compound  case  method  remark  result
α-cristobalite SiO2(101) with 4.9 single silanols per nm²  band of the Si-O stretch of OH bonded to Si (mixed with the motion of the slab's own bonds; the lower in wavenumber of 2 such; one mode per cell) at the reacting site after the step O-SiMe3* + ZrCl4 → O-ZrCl3* + SiMe3Cl (earlier: SiMe3(NMe2) binds at O-H and loses NMe2 as HNMe2), 1.6 nm² cell  PBEsol  not checked against measurements; the product may have lower forms; rough, from few k-points  IR intensity per cell summed over both in-plane directions 100 km/mol
dimerized Si(100) slab (2×1 reconstruction, one terminal H per dimer atom)  band of the wag of CH2 bonded to C and N (mixed with the umbrella of CH3 bonded to C; one mode per cell) at the reacting site after the step Si-H* + Hf(NEtMe)4 → Si-NEtMe* + HfH(NEtMe)3, supercell cross-section 1.2 nm²  r²SCAN+rVV10  not checked against measurements; the product may have lower forms  out-of-plane IR intensity per cell 1.7 km/mol